Calculated properties

Formula, Space group, Case, Method, Remark, Result
ScY2AlN4, P-42m, -, DFT (PBE), -, hole effective mass (harmonic mean over directions) 1.318 m0; Voigt–Reuss–Hill shear modulus 37.76 GPa; Young's modulus E in the Hill approximation 103.3 GPa; C11 171.7 GPa; C12 110.0 GPa
WNb2VO8, Pm, -, HSE06 hybrid DFT, -, largest atomic spin magnetic moment 1.469 Bohr magnetons
GeSn2ZnO4, P4/nmm, -, HSE06@PBE, -, calculated minimum vertical band gap 1.686 eV
SrFePd3C, Pnma, -, DFT (PBE), -, lattice parameter a 6.146 Å; lattice parameter b 5.693 Å; unit-cell parameter c 11.28 Å
CuIn4, I4/mmm, uniaxially strained by +1% along [001], DFT (PBE), -, average transverse strain -0.339 %
ordered MgS0.5Se0.5, P-4m2, +2% (001) biaxial strain, r2SCAN+rVV10, -, calculated minimum vertical band gap 3.409 eV
ordered Sc0.5Ga0.5N, Pna21, -, DFT (PBE), -, V/N 13.1 Å3/atom
cadmium gallate (CdGa2O4), I-4, -, DFT (PBEsol), doubtful, hole effective mass (harmonic mean over directions) 0.723 m0